Calculated properties

LAK on r2SCAN geometries gives a Ga atom (bonded to 4 O; 3.55 Å from the defect) at an O vacancy (charge 0; the missing O was bonded to 2 In and 1 Ga; nearest metals Ga at 1.6 Å, In at 1.7 Å, In at 2.5 Å, In at 3.5 Å and In at 3.5 Å) in amorphous InGaZnO4 quenched at 270 K/ps (remark: such values missed their lab check; a learned potential made the glass) a C_Q (e²qQ/h) of ⁷¹Ga of 18.3 MHz.